Calculated properties

We ran r2SCAN+U on the (210) surface of Cu3Ga2W2O12 (Pn-3) (remark: may be polar) and found that its specific surface energy is 1.45 J m⁻².
When Cu<sub>5</sub>Ni<sub>7</sub> (P6<sub>3</sub>) is calculated with r²SCAN, the E<sub>f</sub> is 0.04 eV per atom.
We ran r²SCAN on Au<sub>3</sub>Ga<sub>2</sub>Ni<sub>6</sub> (P-1) (remark: the magnetic order is undecided) and found that its total magnetic moment per atom is 0.18 μ_B/atom.
We ran r2SCAN+U on the (010) surface plane of CuGa<sub>3</sub>O<sub>6</sub> (Cm) and found that its specific surface energy is 1.68 J m⁻².